According to r2SCAN, BaMg2P2O8 [P-3, No. 147] (-3% biaxial strain parallel to (0001), zero out-of-plane strain) has an energy relative to the unstrained cell of 17.60 meV/atom and a mean in-plane stress, positive in tension of -6.041 GPa.